Compound & Case & Theory & Result \\
\hline
β-Si$_3$N$_4$(0001) with 6.0 × 10¹⁴ NH$_2$/cm² and 6.0 × 10¹⁴ NH/cm² & etch step (*N)2(*NH)SiCl + HCl(g) + H2O(g) → (*N)(*NH)SiCl2 + *NH + H2O(g) (HCl breaking the Si-N back bond (to *N), with H2O as the proton's relay), 1.50 nm² supercell & r²SCAN+rVV10 & new Si-Cl bond length in the product 2.35 angstrom; new N-H bond length in the product 1.01 angstrom \\
Si(100)-(2×1), with one NH2 and one H on each dimer, and every NH2 on the same side of the row & etch step (*Si)2(*SiH)Si(NH2) + HCl(g) → (*Si)(*SiH)SiCl(NH2) + *SiH (HCl breaking the Si-Si back bond), 1.18 nm² cell & r²SCAN+rVV10 & new Si-Cl bond length in the product 2.10 angstrom; new Si-H bond length in the product 1.49 angstrom \\